First-principles data

compound & space group & functional & max. atomic moment [μB] & saturation magnetisation μ_0M_s [T] & magnitude of the spin polarisation P at the Fermi energy [%] & lowest energy among non-FM spin configurations, referenced to FM [meV per magnetic atom] \\
\hline
tetragonal ThMn$_{2}$GeSi & I4mm & r2SCAN & 3.46 & 0.00 & 0.00 & -110 \\